First-principles data

InGaZnO₄ (amorphous, low density, 4.75 g/cm³), O atom (bonded to 2 In, 1 Ga and 1 Zn; 2.85 Å from the defect) at an O vacancy holding two H (charge +2; as one H on metal and a hydroxyl; the missing O was bonded to 2 In, 1 Ga and 1 Zn; nearest metals Zn at 2.0 Å, Ga at 2.1 Å, In at 2.6 Å, In at 2.7 Å and Ga at 3.3 Å)
functional: r²SCAN
remark: not checked against measurements; a learned potential made the glass; without the cell's charged background, about 0.2 eV higher per unit of positive charge; with the core hole its sign may differ
initial-state O 1s binding-energy shift (relative to its element's mean in the defect-free film): 0.20 eV
initial-state O 1s binding-energy shift (relative to the same atom without the defect): 0.24 eV

a-InGaZnO (In:Ga:Zn = 5:1:6), O atom (bonded to 3 In and 1 Ga; to 2 In and 1 Ga without the defect; 3.21 Å from the defect) at an O vacancy (charge 0; the missing O was bonded to 1 In, 1 Ga and 1 Zn; nearest metals Zn at 1.5 Å, Ga at 1.7 Å, In at 2.7 Å, Zn at 3.2 Å and Zn at 3.4 Å)
functional: r²SCAN
remark: not checked against measurements; a learned potential made the glass; it may ionize in a larger cell; with the core hole its sign may differ
initial-state O 1s binding-energy shift (relative to its element's mean in the defect-free film): -0.27 eV
initial-state O 1s binding-energy shift (relative to the same atom without the defect): -0.15 eV

Ga₂O₃ in the amorphous state, O atom (bonded to 3 Ga; 3.70 Å from the defect) at an O vacancy (charge +2; the missing O was bonded to 3 Ga; nearest metals Ga at 2.0 Å, Ga at 2.1 Å, Ga at 2.7 Å, Ga at 3.0 Å and Ga at 3.0 Å)
functional: r²SCAN
remark: not checked against measurements; a learned potential made the glass; without the cell's charged background, about 0.2 eV higher per unit of positive charge; with the core hole its sign may differ
initial-state O 1s binding-energy shift (relative to its element's mean in the defect-free film): 0.39 eV
initial-state O 1s binding-energy shift (relative to the same atom without the defect): 0.16 eV

amorphous In-Ga-Zn oxide (In:Ga:Zn = 4:2:3), O atom (bonded to 3 In and 1 Zn; 3.03 Å from the defect) at an O vacancy holding one H (charge -1; as H on metal; the missing O was bonded to 2 In and 2 Ga; nearest metals In at 1.5 Å, Zn at 1.7 Å, In at 2.3 Å, Ga at 2.8 Å and Ga at 3.7 Å)
functional: r²SCAN
remark: not checked against measurements; a learned potential made the glass; metals trap two of the electrons, and in HSE06 such forms are almost never as stable as charge +1; without the cell's charged background, about 0.2 eV higher per unit of positive charge; with the core hole its sign may differ
initial-state O 1s binding-energy shift (relative to its element's mean in the defect-free film): -0.20 eV
initial-state O 1s binding-energy shift (relative to the same atom without the defect): 0.14 eV

a-InGaZnO (In:Ga:Zn = 10:1:1), O atom (bonded to 4 In; 3.28 Å from the defect) at an O vacancy (charge 0; the missing O was bonded to 3 In; nearest metals In at 1.5 Å, In at 1.9 Å, In at 2.6 Å, In at 3.0 Å and In at 3.5 Å)
functional: r²SCAN
remark: not checked against measurements; a learned potential made the glass; with the core hole its sign may differ
initial-state O 1s binding-energy shift (relative to its element's mean in the defect-free film): -0.10 eV
initial-state O 1s binding-energy shift (relative to the same atom without the defect): -0.05 eV

a-InGaZnO (In:Ga:Zn = 2:1:1), O atom (bonded to 3 In; 3.83 Å from the defect) at interstitial H (charge -1; as a hydroxyl; nearest metals In at 2.6 Å, Zn at 2.6 Å, In at 2.6 Å, In at 2.6 Å and Zn at 2.7 Å)
functional: r²SCAN
remark: not checked against measurements; a learned potential made the glass; it may ionize in a larger cell; metals trap two of the electrons, and in HSE06 such forms are almost never as stable as charge +1; without the cell's charged background, about 0.2 eV higher per unit of positive charge; with the core hole its sign may differ
initial-state O 1s binding-energy shift (relative to its element's mean in the defect-free film): -0.47 eV
initial-state O 1s binding-energy shift (relative to the same atom without the defect): 0.08 eV

amorphous gallium-zinc oxide (2:1 Ga:Zn), O atom (bonded to 3 Ga; 3.20 Å from the defect) at an O vacancy holding one H (charge -1; as H on metal; the missing O was bonded to 2 Ga and 1 Zn; nearest metals Ga at 1.4 Å, Zn at 1.5 Å, Ga at 2.1 Å, Zn at 3.1 Å and Ga at 3.3 Å)
functional: r²SCAN
remark: not checked against measurements; a learned potential made the glass; metals trap two of the electrons, and in HSE06 such forms are almost never as stable as charge +1; without the cell's charged background, about 0.2 eV higher per unit of positive charge; with the core hole its sign may differ
initial-state O 1s binding-energy shift (relative to its element's mean in the defect-free film): -0.59 eV
initial-state O 1s binding-energy shift (relative to the same atom without the defect): -0.06 eV

amorphous gallium-zinc oxide (1:1 Ga:Zn), O atom (bonded to 1 Ga and 2 Zn; 2.82 Å from the defect) at interstitial H (charge -1; as H on metal; nearest metals Zn at 1.6 Å, Ga at 2.6 Å, Zn at 2.6 Å, Zn at 3.0 Å and Ga at 3.1 Å)
functional: r²SCAN
remark: not checked against measurements; a learned potential made the glass; usually not the lowest form at this charge; without the cell's charged background, about 0.2 eV higher per unit of positive charge; with the core hole its sign may differ
initial-state O 1s binding-energy shift (relative to its element's mean in the defect-free film): -0.55 eV
initial-state O 1s binding-energy shift (relative to the same atom without the defect): -0.33 eV

a-InGaZnO (In:Ga:Zn = 5:1:3), O atom (bonded to 2 In, 1 Ga and 1 Zn; 2.47 Å from the defect) at an O vacancy (charge 0; the missing O was bonded to 1 Ga and 2 Zn; nearest metals Ga at 1.6 Å, Zn at 1.7 Å, Zn at 1.7 Å, Zn at 3.0 Å and Zn at 3.2 Å)
functional: r²SCAN
remark: not checked against measurements; a learned potential made the glass; with the core hole its sign may differ
initial-state O 1s binding-energy shift (relative to its element's mean in the defect-free film): 0.15 eV
initial-state O 1s binding-energy shift (relative to the same atom without the defect): 0.07 eV